OFR2 predicts that Sr2Zn4GaSnGe2 (space group #38) has a mean density of states in a window of roughly ±0.2 eV centred on E_F of 0.195 states/eV per atom.